Computed values

ZrNi6Al (P4/mmm, #123), at 4 GPa by EAM (force field) → volume 12.1 Å³ per atom